Computed values

TiCoNiGe in I4̄m2 by r2SCAN → reflectance (450 nm) 50 %, reflectance (550 nm) 49 %, reflectance (633 nm) 51 %, reflectance (650 nm) 51 %
La₂Rh₄Ga₃ in Cmce by r2SCAN → reflectance (450 nm) 52 %, reflectance (550 nm) 53 %, reflectance (633 nm) 53 %, reflectance (650 nm) 53 %